Computed values

| Compound | Symmetry | Case | Method | Result | experiment |
|---|---|---|---|---|---|
| Cl4MgSc | P-3m1, no. 164 | element: Sc | r2SCAN+U+V (U and V by linear response) | r2SCAN+U+V max. site moment 0.67 μ_B | - |
| AlFeGaO6Rh | P3m1, no. 156 | - | r2SCAN+U | modulus of rigidity 101 GPa; elastic modulus 265 GPa | - |
| MgS3V2 | R-3c, no. 167 | - | PBEsol | maximum magnetic moment on an individual atom 1.86 μ_B; saturation magnetization 0.00 T; FM stabilisation energy against the most favourable competing order -261 meV per magnetic atom | - |
| B2S2Se | C2, no. 5 | - | r2SCAN+rVV10 | volumetric mass density 3.20 g/cm³; decomposition energy ΔE_d (compound minus competing phases) 23 meV/atom; atomisation energy per atom 4.66 eV per atom | - |
| O5Pb2Zr | P2_1, no. 4 | - | r2SCAN+rVV10 | atomic volume 14 Å^3/atom | - |
| N2O7Ru | P2_1/c, no. 14 | - | r2SCAN+rVV10 | net magnetization 0.0 μB/atom | - |
| TaO2 | Fm-3m | - | r2SCAN | net magnetization 0.3 μB/atom | - |
| Si4TiV | P6_422, no. 181 | temperature: 1600 | PET-MAD, by classical dynamics at 300 K | linear thermal expansion coefficient at 300 K from molecular dynamics with a universal interatomic potential 13.1 ×10⁻⁶ K⁻¹ | - |
| silicon disulfide | P2_1/c, no. 14 | - | HSE06 | calculated minimum direct energy gap 4.15 eV | - |
| Co2PdIn2 | I4/mmm | - | r2SCAN | volumetric mass density 9.07 g/cm³; decomposition energy ΔE_d (compound minus competing phases) 279 meV/atom; atomisation energy per atom 3.68 eV per atom; electronic density of states at the Fermi level N(E_F) 0.47 per eV per atom | - |
| Al9Pd3Sm | R32, no. 155 | - | r2SCAN | formation energy per atom -0.7 eV per atom | - |
| CaRuSiSe5 | Pc | - | r2SCAN | volumetric mass density 4.80 g/cm³; decomposition energy ΔE_d (compound minus competing phases) 70 meV/atom; atomisation energy per atom 4.12 eV per atom; electronic density of states at the Fermi level N(E_F) 0.04 per eV per atom | - |
| CuO | Pbam | - | r2SCAN+U | volumetric mass density 6.37 g/cm³; decomposition energy ΔE_d (compound minus competing phases) 32 meV/atom | CuO (monoclinic, C2/c): density = 6.4 g/cm³ (298 K) |
| Cu3NiO4(O2) | C2/c | - | r2SCAN+U | net magnetization 0.0 μB/atom | - |
| CuF2Hf | P4/mmm, no. 123 | - | r2SCAN | formation energy per atom -2.2 eV per atom | - |
| GeTe6Y2Zr | Fdd2, no. 43 | - | r2SCAN+rVV10 | formation energy per atom -1.1 eV per atom | - |